single B atom adsorbed on Pt(111) | PBEsol (remark: not checked against measurements) | energy of adsorption from the free atom (negative for stable adsorption): -7.102 eV
In/c-TaN(100) (single adatom, clean distorted surface) | RPBE (remark: the same calculation in r2SCAN+rVV10 missed its lab check on metal adatoms; a soft, vacancy-free slab, unlike the real crystal) | energy of adsorption from the free atom (negative for stable adsorption): -1.633 eV
single Au atom adsorbed on clean MgO(100) | PBEsol (remark: the same calculation in r2SCAN+rVV10 missed its lab check on metal adatoms) | energy of adsorption from the free atom (negative for stable adsorption): -1.176 eV
atomic V on a single HfS₂ sheet (1T polytype, isolated adatom) | HSE06+D3(BJ)//r²SCAN+rVV10 (remark: the same calculation in r2SCAN+rVV10 missed its lab check on metal adatoms; may depend on the cell and k-mesh) | energy of adsorption from the free atom (negative for stable adsorption): -3.144 eV
single P atom adsorbed on W(110) | PBEsol (remark: not checked against measurements) | energy of adsorption from the free atom (negative for stable adsorption): -6.420 eV
Pt/Mo(110) (single adatom, 3% biaxial compression) | PBEsol (remark: the same calculation in r2SCAN+rVV10 missed its lab check on metal adatoms) | energy of adsorption from the free atom (negative for stable adsorption): -6.872 eV
single Ge atom adsorbed on Ag(111) | r²SCAN+rVV10 (remark: not checked against measurements) | energy of adsorption from the free atom (negative for stable adsorption): -3.025 eV
one Ag adatom on strained Al(111) (ε_xx = ε_yy = +1.5%) | r²SCAN+rVV10 (remark: this method missed its lab check on metal adatoms) | energy of adsorption from the free atom (negative for stable adsorption): -2.440 eV